Computed values

formula	space group	method	colour parameter L*	CIELAB a* (+ red, − green)	CIELAB yellow-blue coordinate b*	C*ab
La2MgCu	P4/mmm	DFT (r2SCAN)	81	4	-1	4
ErPtAs	P6_3/mmc, No. 194	DFT (r2SCAN)	71	3	2	4
Zr3GeP	Cmcm, No. 63	DFT (r2SCAN)	74	3	3	4
CaLaRu2Ge2	P4mm, No. 99	DFT (r2SCAN)	75	3	6	7